{"formula": "dissociation of SbOBr3⁻ into SbBr3 and O⁻ in the gas phase", "xc": "ωB97M-V//ωB97X-D3(BJ)", "remark": "not checked against measurements", "dissociation energy at 0 K [eV]": 4.00}
{"formula": "the gas-phase dissociation SiH3(NsBu2)⁺ → SiH2(NsBu2)⁺ + H", "xc": "ωB97M-V//ωB97X-D3(BJ)", "remark": "not checked against measurements", "dissociation energy at 0 K [eV]": 2.05}
{"formula": "the gas-phase dissociation NiCl2(C2H4)⁺ (rearranged) → NiCl2 + C2H4⁺", "xc": "ωB97M-V//ωB97X-D3(BJ)", "remark": "not checked against measurements", "dissociation energy at 0 K [eV]": 1.43}
{"formula": "loss of F⁺ from gas-phase IrOF3⁺ leaving neutral IrOF2", "xc": "ωB97M-V//ωB97X-D3(BJ)", "remark": "not checked against measurements", "dissociation energy at 0 K [eV]": 8.80}
{"formula": "the gas-phase dissociation SiMe3(OH)⁺ → SiMe2(OH)⁺ + CH3", "xc": "ωB97M-V//ωB97X-D3(BJ)", "remark": "not checked against measurements", "dissociation energy at 0 K [eV]": 0.71}
{"formula": "gas-phase dissociation CuMe⁻ → Cu + CH3⁻", "xc": "ωB97M-V//ωB97X-D3(BJ)", "remark": "not checked against measurements", "dissociation energy at 0 K [eV]": 2.71}
{"formula": "gas-phase dissociation Hf(NMe2)2(OH)2⁺ → Hf(NMe2)(OH)2⁺ + NMe2", "xc": "ωB97M-V//ωB97X-D3(BJ)", "remark": "not checked against measurements", "dissociation energy at 0 K [eV]": 2.78}
{"formula": "gas-phase dissociation Ti(NHMe)4⁻ → Ti(NHMe)3⁻ + NHMe", "xc": "ωB97M-V//ωB97X-D3(BJ)", "remark": "not checked against measurements; a ground state's spin is unsure", "dissociation energy at 0 K [eV]": 3.83}